DFT results

amorphous InGaZnO4 generated with a cooling rate of 270 K/ps, In atom (bonded to 6 O; to 5 O without the defect; 3.84 Å from the defect) at an O vacancy holding two H (charge 0; as two H on metals; the missing O was bonded to 2 In and 1 Ga; nearest metals Ga at 1.8 Å, In at 2.3 Å, Zn at 2.8 Å, In at 2.9 Å and Zn at 3.5 Å) | r²SCAN (remark: not checked against measurements; a learned potential made the glass; includes a lasting rearrangement of the glass; with the core hole its sign may differ) | In 1s binding energy shift in the initial-state approximation, relative to the In mean in the pristine film: 0.23 eV | defect-induced initial-state shift in the In 1s binding energy of the same atom: -0.04 eV